DFT results

4H-carborundum, F(C)–Ga(Si) center, 4H polytype, charge +1, spin 1/2, on the hexagonal site of Si and the quasi-cubic site of C, about C1 symmetry, nucleus: Si with 4 C at 1.88 to 1.89 Å, 2.91 Å from the atom with the most spin by DD-PBE0 on HSE06 geometries (remark: this charge is never the stable one) -> spin-up minus spin-down electron count in the atom's Voronoi cell 0.021 electrons
bare (0001)-oriented Ru, band of the antisymmetric Ru-C stretch of CH bonded to two C and two Ru (mixed with the antisymmetric Ru-C stretch of CH bonded to two C and Ru; one mode per cell) at the reacting site after the step RuCp2 → C10H9Ru* + H* (RuCp2 dissociates at a C-H bond of a ring), cell area 1.0 nm² by PBEsol (remark: not checked against measurements; the product may have lower forms) -> surface-normal component of the infrared intensity per cell 0.6 km/mol